DFT results

When Fe2Al2Se5 (space group P-3m1, trigonal) is calculated with r2SCAN+rVV10 (remark: the magnetic order is undecided), the largest site-resolved magnetic moment is 3.37 Bohr magnetons and the magnetization is 0.00 T.
When FeTe (space group I-4m2) is calculated with r2SCAN+rVV10 (remark: the magnetic order is undecided), the largest site-resolved magnetic moment is 3.24 Bohr magnetons and the magnetization is 0.00 T. As measured, FeTe (P4/nmm) has an ordered moment of 2 μB (for Fe, approximate, slightly off-stoichiometric).
We ran G₀W₀@r2SCAN, with the vacuum from r2SCAN on phosphorus oxynitride(011) (space group I212121, orthorhombic) (atoms: as cut) and found that its E_vac − E_VBM at the G0W0 level is 9.55 eV and its depth of the G0W0 quasiparticle conduction band edge below the vacuum level is 1.49 eV.
When BaCr2As2 (space group I4/mmm) is calculated with DFT (r2SCAN), the net magnetic moment μ is 0.0 μB/atom.
When Ba2NbO4(001) (space group I4/mmm, tetragonal) is calculated with the study of adsorption in HSE06+D4 (starting from r2SCAN's structures), the hydrogen adsorption energy E_ads at the HSE06-D4 level is -0.57 eV.
We ran DFT (r2SCAN) on the (131) surface of Ti4Ta2C5 (space group C2/m) (remark: on (131), O next to Ta, H to C and Ta) and found that its DFT-r2SCAN reaction barrier for H2O dissociation from the adsorbed molecular precursor is 0.42 eV and its r2SCAN transition-state energy for H2O dissociation is -0.37 eV.
When ZnAlAsS (space group Pmn21) is calculated with derived from a search for surface states (r2SCAN), the surface band gap as a percentage of the bulk gap at the semi-local level is 97 %.
When Hf3Co2Au3 (space group P4/mmm) is calculated with DFT (r2SCAN), the shear modulus G is 52 GPa and the Young's modulus is 141 GPa.
We ran DFT (r2SCAN) on the (10-12) surface of Hf2Ti3Ge3 (space group P63/mcm) and found that its WF is 4.0 eV.
When Mn2Si(103) (space group I4/mmm, tetragonal) is calculated with DFT (r2SCAN), the surface energy per unit area is 1.5 J m⁻².
When Mg8Al15OsO32 (space group R-3m, rhombohedral) is calculated with DFT (r2SCAN) (remark: the magnetic order is undecided), the net magnetic moment μ is 0.0 μB/atom.
We ran r2SCAN+U on ScWO4 (space group P-1, triclinic) (remark: the magnetic order is undecided) and found that its largest site-resolved magnetic moment is 0.40 Bohr magnetons, its magnetization is 0.17 T and its E(lowest non-FM order) − E(FM) is 0.0 meV per magnetic atom.
We ran DFT (r2SCAN) on AgIn2I3 (space group Pnma, orthorhombic) and found that its crystal density is 5.21 g/cm^3, its formation energy ΔEcp relative to the most competing phases is 41 meV atom⁻¹ and its E_coh per atom is 2.35 eV atom⁻¹.
We ran DFT (r2SCAN) on the (010) surface of CaZn3O4 (space group Cm) and found that its IP is 4.9 eV.
We ran r2SCAN+rVV10 on Zn4TeSe3 (space group R3m) and found that its formation energy of the most stable exchange antisite pair is 4.47 eV.
We ran hybrid DFT (HSE06) on Zn35VO36 (space group P3m1, trigonal) and found that its calculated Eg is 0.0 eV.
When YNi2Ge2 (space group I4/mmm, tetragonal) is calculated with DFT (r2SCAN), the bulk modulus B is 129 GPa.
When In2Ga4O9 (space group P-1, triclinic) is calculated with r2SCAN+rVV10, the crystal density is 6.23 g/cm^3, the formation energy ΔEcp relative to the most competing phases is 21 meV atom⁻¹ and the E_coh per atom is 4.92 eV atom⁻¹.
When a Be interstitial defect in NiZnSb (space group F-43m, cubic) is calculated with DFT (r2SCAN), the E_bind (single Be interstitial) is -1.35 eV, the relaxation volume of one Be interstitial is 9.4 Å^3 and the M_tot(host cell + one Be atom) − M_tot(host cell) is 0.00 Bohr magnetons.
We ran DFT (r2SCAN) on Cu3AsTe4 (space group Pmn21) and found that its ΔHf is -0.1 eV atom⁻¹.
We ran DFT (PBEsol) on V3MoC (space group C2/m, monoclinic) and found that its bulk modulus B is 239 GPa.
When a F interstitial defect in Nb10C7 (space group C2/m, monoclinic) is calculated with DFT-LDA, the E_bind (single F interstitial) is 2.51 eV, the relaxation volume of one F interstitial is 4.0 Å^3 and the M_tot(host cell + one F atom) − M_tot(host cell) is 0.00 Bohr magnetons.
When Hf2TcIn (space group Fm-3m, cubic) is calculated with r2SCAN+rVV10, the ΔHf is -0.3 eV atom⁻¹.
When CdAlSbS (space group Pca21, orthorhombic) is calculated with DFT (r2SCAN), the volume is 27 Å^3/atom.
When YFe2Al (space group Pmma, orthorhombic) is calculated with DFT (r2SCAN), the calculated Eg is 0.0 eV.
We ran DFT (r2SCAN) on Ba9Nb10O30 (space group P-1) and found that its crystal density is 6.46 g/cm^3, its formation energy ΔEcp relative to the most competing phases is -2 meV atom⁻¹, its E_coh per atom is 6.55 eV atom⁻¹ and its D(EF) is 0.24 per eV per atom.
We ran DFT (r2SCAN) on the (102) surface of FeB-type YNi (space group Pnma) (no spin) and found that its surface energy per unit area is 1.2 J m⁻².
We ran hybrid DFT (HSE06) on MgCd2ZnSe4 (space group I-4) and found that its calculated Eg is 2.2 eV.
When Gd3CuO6 (space group P-1, triclinic) is calculated with r2SCAN+U+rVV10, the largest site-resolved magnetic moment is 6.85 Bohr magnetons, the magnetization is 0.00 T and the E(lowest non-FM order) − E(FM) is -4 meV per magnetic atom.
When BaP3 (space group C2/m, monoclinic) is calculated with DFT (r2SCAN), the hydrogenic donor binding energy is 37.1 meV, the hydrogenic donor radius is 13.5 Å and the static relative permittivity εr screening a point charge is 14.4.
We ran DFT (r2SCAN) on thallium(I) orthoborate (space group P63/m, hexagonal) and found that its clamped-ion permittivity ε∞ computed with the r2SCAN functional is 5.45.
We ran DFT (r2SCAN) on the (001) surface of AgAl3As2Te2 (space group P-4m2) (remark: on (001), next to Ag) and found that its DFT-r2SCAN reaction barrier for CH4 dissociation from the adsorbed molecular precursor is 1.98 eV, its ΔE‡_diss from CH4(g) (r²SCAN) is 1.902 eV, its dissociative chemisorption energy of CH4 with fragments on neighbouring sites at the r²SCAN level is 1.89 eV and its r2SCAN transition-state energy for CH4 dissociation is 1.90 eV.